Simulation summary

[r2SCAN+rVV10] aluminium phosphide (AlP) (space group P-6m2, #187), at a pressure of 2 GPa: electronic density of states near the Fermi level (within about 0.2 eV) = 0.268 states/eV per atom, mean Fermi velocity ⟨vF⟩ = 12.49 10⁵ m/s, enthalpy relative to the P63/mmc phase = -81.30 meV/atom
[SCAN] Hf2ZrCN (space group R3m), -1.5% biaxial strain in the (0001) plane, other dimensions held: electronic density of states near the Fermi level (within about 0.2 eV) = 0.677 states/eV per atom, strain energy per atom = 9.340 meV/atom, average of the two in-plane principal stresses (tension taken as positive) = -7.015 GPa
[SCAN] GeSi3C3Sn (space group P3m1, #156), at a pressure of 6 GPa: electronic density of states near the Fermi level (within about 0.2 eV) = 0.219 states/eV per atom
[DFT (LDA)] InSbNAs (space group P3m1, #156), keeping the InGaNAs lattice: electronic density of states near the Fermi level (within about 0.2 eV) = 0.351 states/eV per atom
[DFT-PBE] B2 TiRu (space group Pm-3m, #221), uniaxially strained by +1.2% along [110]: electronic density of states near the Fermi level (within about 0.2 eV) = 0.257 states/eV per atom, mean Fermi velocity ⟨vF⟩ = 7.011 10⁵ m/s, strain energy per atom = 1.451 meV/atom, σ (uniaxial, tension positive) = 2.969 GPa
[PBEsol+SOC] rock-salt indium(III) arsenide: electronic density of states near the Fermi level (within about 0.2 eV) = 0.571 states/eV per atom, mean Fermi velocity ⟨vF⟩ = 8.015 10⁵ m/s
[DFT-r2SCAN] hexagonal NiSe (space group P63/mmc), at 2.5 GPa: electronic density of states near the Fermi level (within about 0.2 eV) = 0.624 states/eV per atom, mean Fermi velocity ⟨vF⟩ = 4.140 10⁵ m/s
[DFT-PBE] TiNb2MoN4 (space group P3m1, #156), (11-20)-plane biaxial strain: -1%: electronic density of states near the Fermi level (within about 0.2 eV) = 0.404 states/eV per atom, strain energy per atom = 4.449 meV/atom, average of the two in-plane principal stresses (tension taken as positive) = -6.654 GPa
[PBE+D3(BJ)] 3R-tantalum(IV) sulfide: electronic density of states near the Fermi level (within about 0.2 eV) = 0.730 states/eV per atom, mean Fermi velocity ⟨vF⟩ = 2.783 10⁵ m/s, energy relative to the 2H phase = 4.01 meV/atom
[DFT-PBEsol] cubic Laves phase NbCo2, (001)-plane biaxial strain: +1%: electronic density of states near the Fermi level (within about 0.2 eV) = 1.679 states/eV per atom
[DFT (LDA)] ordered CdSe0.5Te0.5 (space group R-3m, #166): electronic density of states near the Fermi level (within about 0.2 eV) = 0.325 states/eV per atom, mean Fermi velocity ⟨vF⟩ = 5.171 10⁵ m/s
[rSCAN] NbReS2Se2 (space group P-6m2, #187): electronic density of states near the Fermi level (within about 0.2 eV) = 0.684 states/eV per atom
[DFT-PBE] Pb2ZrRuO6 (space group R3m): electronic density of states near the Fermi level (within about 0.2 eV) = 0.296 states/eV per atom, spin polarization P close to the Fermi level = -96.62 %
[DFT (LDA)] MnFe3Co2Ni2 (space group Fmmm, #69), (001)-plane biaxial strain: -1%: electronic density of states near the Fermi level (within about 0.2 eV) = 1.170 states/eV per atom, spin polarization P close to the Fermi level = -64.65 %, largest atomic spin magnetic moment = 3.054 Bohr magnetons
[DFT (LDA)] AgIn3O2 (space group R-3m, #166): electronic density of states near the Fermi level (within about 0.2 eV) = 0.470 states/eV per atom
[DFT-PBEsol] ZrScInC (space group P-6m2, #187), -3% (10-10) biaxial strain, out-of-plane dimension fixed: electronic density of states near the Fermi level (within about 0.2 eV) = 0.584 states/eV per atom, strain energy per atom = 29.05 meV/atom, average of the two in-plane principal stresses (tension taken as positive) = -9.126 GPa
[DFT-PBEsol] TaAl3 (space group Pm-3m): electronic density of states near the Fermi level (within about 0.2 eV) = 0.565 states/eV per atom, mean Fermi velocity ⟨vF⟩ = 5.592 10⁵ m/s
[MS2] YbReMnSb2 (space group P3m1), at 2 GPa (remark: 4f moments left out): electronic density of states near the Fermi level (within about 0.2 eV) = 0.449 states/eV per atom, spin polarization P close to the Fermi level = 44.26 %, largest atomic spin magnetic moment = 2.562 Bohr magnetons
[DFT-PBE] PbTi2HfS6 (space group P4/mmm): electronic density of states near the Fermi level (within about 0.2 eV) = 0.577 states/eV per atom
[DFT (LDA)] A15 Nb3Pt (space group Pm-3n, #223): electronic density of states near the Fermi level (within about 0.2 eV) = 1.245 states/eV per atom
[WC] RuOCl2, sheet: electronic density of states near the Fermi level (within about 0.2 eV) = 0.255 states/eV per atom
[DFT-PBE] SrTl (space group Pm-3m, #221), (001)-plane biaxial strain: -1.2%: electronic density of states near the Fermi level (within about 0.2 eV) = 0.557 states/eV per atom, mean Fermi velocity ⟨vF⟩ = 7.767 10⁵ m/s, strain energy per atom = 1.626 meV/atom, average of the two in-plane principal stresses (tension taken as positive) = -0.590 GPa
[DFT-PBEsol] BaFe2HfO6 (space group P4/mmm, #123): electronic density of states near the Fermi level (within about 0.2 eV) = 0.521 states/eV per atom, spin polarization P close to the Fermi level = -50.67 %, largest atomic spin magnetic moment = 1.778 Bohr magnetons
[DFT-r2SCAN] WC-type molybdenum phosphide: electronic density of states near the Fermi level (within about 0.2 eV) = 0.379 states/eV per atom, mean Fermi velocity ⟨vF⟩ = 6.311 10⁵ m/s